[PBE0] SiO2 (C2): calculated band gap = 8.22 eV [experimental value: SiO2 (amorphous, fused silica): band gap = 9.0 eV (298 K)]